First-principles data

We ran r²SCAN+rVV10 on the ligand transfer O* + MoF6 → O-MoF5* + F*, which hands F to a top Ti atom (originally bonded to 5 O) on clean (101) surface of anatase TiO2 (periodic surface cell, 1.55 nm² in area) and found that its interatomic F-Ti distance in the activated complex (bond made by the reaction) is 2.26 Å, its interatomic Mo-O distance in the activated complex (bond made by the reaction) is 2.91 Å, its molybdenum-fluorine distance in the transition-state geometry, for the bond that breaks is 1.91 Å and its ν_imag of the transition state (lower bound) is 51 cm-1.